Simulation summary

According to DFT (LDA), the (1 0 0) surface of tetragonal Al5PAs4 in No. 82 (8.9 Å thick film) has an ionization potential of 4.9 eV.